formula & space group & case & functional & remark & surface energy [J m-2] & experiment \\
\hline
Hf4CoAg & P4/mmm & (110) surface, 4.5 Å film & DFT (PBEsol) & - & 1.91 & - \\
FS₂SnSr(100) surface & P4/nmm & d_slab = 7.8 Å & hybrid DFT (HSE06) & doubtful: it includes the strain energy of another functional's geometry & 0.33 & - \\
Zr2CoSi2 & C2/m & (001) surface, 8.2 Å film & DFT (r2SCAN) & - & 2.04 & - \\
aluminum (Al) & - & (001) surface, d_slab = 12.0 Å & EAM (force field) & - & 0.94 & Al (Fm-3m): mean surface energy = 1.14 J/m² (in ultra high vacuum or helium) \\
CoPd₃(112̄0) surface & R3̄m & d_slab = 5.4 Å & DFT (r2SCAN) & doubtful: it includes the strain energy of another functional's geometry & 1.78 & - \\
Pd₂Ta(001) surface & I4/mmm & d_slab = 16.7 Å & DFT (PBEsol) & - & 2.31 & - \\
BPTa₂(112̄0) surface & P6₃/mmc & d_slab = 5.0 Å & vdW-DF2 & doubtful: it includes the strain energy of another functional's geometry & 2.57 & - \\
RhSc₄Zr(110) surface & C2/m & d_slab = 12.6 Å & DFT (PBEsol) & - & 1.61 & - \\
PdPt₂Si₄(112̄0) surface & R3̄m & d_slab = 9.6 Å & DFT (r2SCAN) & - & 1.27 & - \\
AuInPd₄(100) surface & C2/m & d_slab = 12.6 Å & DFT (r2SCAN) & - & 1.56 & - \\
AuIrTi(100) surface & C2/m & d_slab = 17.4 Å & optB88-vdW & doubtful: it includes the strain energy of another functional's geometry & 2.09 & - \\
CdHg₃S₂Te₂(112̄0) surface & R3m & d_slab = 8.7 Å & MACE-MPA-0+D3(BJ) (machine-learned potential) & - & 0.24 & - \\
Y2Ga2Se & R-3m & (11-20) surface, 4.1 Å film & DFT (LDA) & doubtful: it includes the strain energy of another functional's geometry & 1.32 & - \\
wurtzite cadmium selenide(101̄0) surface & - & d_slab = 14.9 Å & vdW-DF2 & doubtful: it includes the strain energy of another functional's geometry & 0.33 & - \\
Cu₂V(101̄0) surface & P6/mmm & d_slab = 14.3 Å & SevenNet-0 (machine-learned potential) & - & 1.82 & - \\
Ag₂SeTe₂(100) surface & C2/m & d_slab = 10.4 Å & hybrid DFT (HSE06) & doubtful: it includes the strain energy of another functional's geometry & 0.26 & - \\